Computed values

Task: estimate the HSE06+D3 result for C18H4F4N4S4 in P-1 (at 2 GPa).
Answer: computed smallest direct gap 2.196 eV and hole mass (harmonic mean over directions) 1.490 m_e